## orthorhombic ZnCdMgSe3 in Imm2
PET-OMat-S (machine-learned potential) results
bulk modulus: 48 GPa